DFT results

When gaseous SnCl4(PMe3) (name: tetrachloro(trimethylphosphine)tin) is calculated with ωB97X-D3(BJ), the θ_max(Cl–Sn–P) is 180 degrees.